Simulation summary

Hf6MnAs2 (space group P-62m)
functional: PBEsol+DMFT
calculated electronic band gap: 0.0 eV